First-principles data

HSE06 on r²SCAN geometries gives an In atom (bonded to 5 O; 3.00 Å from the defect) at interstitial H (charge -1; as H on metal; nearest metals Ga at 1.5 Å, In at 3.0 Å, Ga at 3.2 Å, Ga at 3.4 Å and Ga at 3.5 Å) in amorphous InGaZnO4 of low density (4.75 g/cm³) (remark: such values missed their lab check, which had only other elements; a learned potential made the glass; usually not the lowest form at this charge) a ¹¹⁵In quadrupolar coupling constant C_Q of 237 MHz.